DFT results

We ran r²SCAN on ScPtCu2 in I4/mmm (remark: metallic, and in good metals electrons carry most of the heat) and found that its electronic thermal conductivity by Wiedemann Franz at 300 K is 73 W/(m K), its bulk over shear modulus is 2.94, its longitudinal sound speed is 4.57 km/s, its transverse sound speed is 2.21 km/s, its mean sound speed is 2.48 km/s, its Debye temperature is 304 K and its minimum lattice thermal conductivity is 0.84 W/(m K).